{"compound": "Pb₃C₂Ge", "space_group": "P3m1", "method": "revTPSS", "remark": "doubtful: it includes the strain energy of another functional's geometry", "formation energy [eV per atom]": 1.15}
{"compound": "Zn5S4Se", "space_group": "R3m", "method": "MACE-MPA-0 (machine-learned potential)", "formation energy [eV per atom]": -0.79}
{"compound": "InAlSe₃", "space_group": "P6₃/mmc", "method": "PBE", "remark": "doubtful: it includes the strain energy of another functional's geometry", "formation energy [eV per atom]": -0.55}
{"compound": "ordered AlTe₀.₂₅Se₀.₅S₀.₂₅", "space_group": "R3m", "method": "r2SCAN+D4", "remark": "doubtful: it includes the strain energy of another functional's geometry", "formation energy [eV per atom]": -0.73}